Calculated properties

crystal & system & theory & remark & result \\
\hline
CCHCHC/TiSi2(021) adsorption system (C49 phase, Si outermost layer, axes ordered a < c < b) & - & rev-vdW-DF2 & - & net Bader charge of the adsorbate -3.38 e; ΔΦ upon adsorption (1 adsorbate per 1.36 nm²) -0.30 eV; highest harmonic vibrational frequency of the adsorbate 3052 cm⁻¹ \\
Al replacing Ga near the interface of an amorphous Al2O3 layer on amorphous InGaZnO4 & 2.2 Å into the amorphous InGaZnO4 from interface 1 & TASK & one site in one model; one charge is only metastable; includes a wider rearrangement of the stack; the same calculation in HSE06 missed its lab check & (+1/0) charge transition level above the VBM of amorphous InGaZnO4 -0.32 eV \\